First-principles data

- anatase-type TiO2 with Ti-site co-doping by 1 Lu and 1 Ta per 16 formula units, lowest arrangement found, stress-free, space group Pm: r²SCAN+rVV10 (remark: not checked against measurements) shortest crystallographic axis length 3.797 Å, intermediate lattice parameter 3.807 Å, largest lattice constant 9.671 Å, V_f.u. 34.94 Å3, maximum deviation of the atoms from their ideal crystallographic positions 0.22 Å
- the gas-phase protolysis WBr5 + H2O2 → W(OOH)Br4 + HBr: ωB97M-V//ωB97X-D3(BJ) (remark: this method missed its lab check on transition metals' reaction enthalpies; strong spin-orbit coupling is left out) ΔH_r(T = 298 K) -28.2 kJ/mol, Gibbs free energy of the products relative to the reactants at 100 °C and 1 bar -21.2 kJ/mol, Gibbs free energy of the products relative to the reactants at 200 °C and 1 bar -19.6 kJ/mol, Gibbs free energy of the products relative to the reactants at 300 °C and 1 bar -18.1 kJ/mol, Gibbs free energy of the products relative to the reactants at 400 °C and 1 bar -16.8 kJ/mol